DFT results

Formula & Symmetry & System & experiment & Method & Result \\
\hline
famatinite-type Cu$_{3}$AsSe$_{4}$(102) & - & - & - & the study of adsorption in BEEF-vdW (on RPBE's structures) & BEEF-vdW ensemble uncertainty in the H adsorption energy 0.10 eV; standard deviation σ$_{BEEF}$ of the binding energy of adsorbed CO 0.15 eV; standard deviation of E$_{ads}$(H) − E$_{ads}$(CO) over the BEEF-vdW ensemble 0.18 eV \\
Sr$_{32}$Ge$_{8}$N$_{31}$Cl & P1, triclinic & - & - & r2SCANh & computed bandgap 1.24 eV \\
GdBi3O6 & P-4 & - & - & DFT (r2SCAN) & E$_{form}$ -1.83 eV atom⁻¹ \\
ScW$_{3}$B$_{4}$ & Amm2, orthorhombic & - & - & DFT-PBEsol & ρ 12.60 g cm⁻³; decomposition energy ΔE$_{d}$ (compound minus competing phases) 65 meV per atom; density of states at the Fermi energy 0.31 per eV per atom \\
ZnInGaS$_{4}$ & I$\bar{4}$, tetragonal & - & - & hybrid DFT (HSE06) & computed bandgap 3.02 eV \\
CsReSiN$_{4}$ & P$\bar{3}$m1, trigonal & - & - & r2SCAN+rVV10 & average volume per atom 17.1 Å^3/atom \\
tin monosulfide (SnS) & P2$_{1}$/m, monoclinic & - & SnS (Pnma): cohesive energy = 682 kJ/mol (heats of formation); SnS (orthorhombic, Pnma): density = 5.08 g/cm³ & r2SCAN+rVV10 & ρ 5.17 g cm⁻³; E$_{coh}$ per atom 3.78 eV atom⁻¹ \\
Sn$_{2}$ClF$_{5}$ & P1, triclinic & - & - & optB86b-vdW & E$_{form}$ -2.27 eV atom⁻¹ \\
Ta$_{3}$Be$_{2}$Si & Cmcm, orthorhombic & - & - & DFT (LDA) & rigidity modulus 148 GPa; elastic modulus 363 GPa \\
V$_{4}$Ge$_{2}$C$_{3}$ & P6$_{3}$/mmc, hexagonal & - & - & DFT (r2SCAN) & average volume per atom 11.2 Å^3/atom \\
LaErO$_{3}$ & P3m1, trigonal & - & - & DFT (r2SCAN) & E$_{form}$ -3.75 eV atom⁻¹ \\
Ag$_{16}$Be$_{8}$Ge$_{7}$TeO$_{32}$ & C2, monoclinic & - & - & hybrid DFT (HSE06) & computed bandgap 1.81 eV \\
Cd3Sn & Pm-3m & (331) surface & - & DFT (r2SCAN) & work function 4.01 eV \\
Cd$_{2}$SnSe$_{4}$ & I$\bar{4}$, tetragonal & - & - & r2SCAN+rVV10 & rigidity modulus 16 GPa; elastic modulus 42 GPa \\
La$_{3}$ZnO$_{6}$ & Cmc2$_{1}$, orthorhombic & - & - & DFT (r2SCAN) & largest atom-resolved magnetic moment 0.46 μ_B; magnetisation μ$_{0M}$ 0.07 T; abs((N_↑ − N_↓)/(N_↑ + N_↓)) at E$_{F}$ 96 %; energy gain of the FM state over the most stable alternative spin configuration 4 meV per magnetic atom \\
MgRh$_{2}$Sn$_{2}$ & P$\bar{3}$m1, trigonal & - & - & DFT (r2SCAN) & bulk modulus 124 GPa \\